AlC2NbTi2 (space group P6_3/mmc) | PBEsol | volume 13 A^3/atom
AcAs (space group Fm-3m) | HSEsol | electronic dielectric constant 14.02 | lowest zone-center optical phonon frequency 102 cm⁻¹ | highest phonon frequency at Γ with the non-analytical term correction 177 cm⁻¹
AlGaInSb3 (space group Imm2) | DD-RSH-CAM with spin-orbit coupling | calculated E_gap 0.8 eV
BaGeLa2Te2 (space group P-3m1) | HSE06 (remark: with a line 93% as strong at 98 cm⁻¹) | frequency ω of the mode with the highest IR intensity at the HSE06 level 116 cm⁻¹
Ru2ScTi(211) surface (space group Fm-3m) | PBEsol | WF 3.8 eV
CaSnTe2 (space group P4/mmm) | HSE06 | calculated E_gap 0.5 eV
Au3Cu3Se8Ta2 (space group R3m) | perturbation theory (r²SCAN) | high-frequency dielectric constant ε_∞ used in the AMSET calculation 5.5
Ti4SiC3 (space group P63/mmc), (10-13) surface | PBEsol | surface formation energy 3.0 J m⁻²
wurtzite-derived Mg2N3Sb | r²SCAN+rVV10 with the gap of HSE06, with independent particles | film extinction coefficient at 193 nm 0.77 | n (film, λ = 193 nm) 2.64
IrNiSi (space group F-43m) | r2SCAN | shear modulus of elasticity 88 GPa | Young's modulus 234 GPa
F6Li3Mn (space group P1) | r²SCAN+U | volume 10 A^3/atom
N3WY(10-14) surface (space group R3c) | r2SCAN | surface formation energy 1.5 J m⁻²
Nb2O4V (space group Cm) | r²SCAN+U | density ρ 6.20 g/cm^3 | E_hull (compound itself excluded from the hull) 28 meV atom⁻¹
Ca2LaLuGe2O9 (space group P21/c), temperature: 300 | Boltzmann equation in PET-MAD, on a structure that the potential relaxed and DFT didn't | off-diagonal fraction κ_OD/κ_L at 300 K (phonon Boltzmann transport, MLFF) 30.92 % | relative contribution of four-phonon processes to the scattering of heat-carrying modes at 300 K, from the Boltzmann transport equation with a machine-learned potential 9.8 % | phonon mean free path at 50% cumulative lattice thermal conductivity at 300 K (BTE, machine-learning potential) 33.8 nm | κ_L along a at 300 K (MLIP, BTE) 2.04 W/m-K | MLIP-BTE κ_l ∥ b at 300 K 1.50 W/m-K | lattice contribution to the c-axis thermal conductivity at 300 K from Boltzmann transport theory with a machine learning potential (MLP) 1.62 W/m-K
Mg2Sb3Sr2(100) surface (space group C2/m) | r²SCAN+rVV10 | surface formation energy 0.7 J m⁻²
AlB2CoO6 (space group P2_1/c) | r2SCAN | density ρ 4.30 g/cm^3 | E_hull (compound itself excluded from the hull) 29 meV atom⁻¹ | atomisation energy per atom 6.19 eV per atom
zinc blende ZnO | DD-r²SCANH with spin-orbit coupling | calculated E_gap 3.1 eV [expt.: band gap 3.27 eV (zinc blende)]
FeMnNi6 (space group P4/mmm) | r2SCAN | shear modulus of elasticity 106 GPa | Young's modulus 269 GPa
Al7O3(PO4)5 (space group C2) | HSE06 | calculated min. direct gap 7.12 eV
InLiPtTi (space group F-43m), temperature: 600, carriers: holes, doping: 19 | AMSET, without screening, in r²SCAN with spin-orbit coupling | μ_h (AMSET, 600 K) 11 cm² V⁻¹ s⁻¹ | AMSET-predicted Seebeck coefficient α at n_h = 10¹⁹ cm⁻³ and T = 600 K 642 μV K⁻¹ | AMSET-calculated p-type power factor maximized over carrier concentration at 600 K 85.0 μW/(cm K²)
LiSr3CeMgCd4As7 (space group R3m) | PBEsol | calculated min. direct gap 0.36 eV
Al3GaSb8Te10Zn12(001) surface (space group P2_12_12) | r²SCAN+rVV10 | ionisation energy 4.0 eV
LiMgAlF6 (space group P321) | DD-r²SCANH | smallest vertical gap relative to the band gap E_g, both from DD-r2SCANH 0.00 eV
InNSZn (space group Pmn2_1) | r²SCAN+rVV10 | density ρ 5.46 g/cm^3 | E_hull (compound itself excluded from the hull) 38 meV atom⁻¹ | atomisation energy per atom 3.58 eV per atom